Simulation summary

compound, symmetry, case, method, ΔE_f [eV]
wurtzite GaN, P63mc, "neutral Ga vacancy, 36-atom cell, Ga-rich", PBEsol, 7.5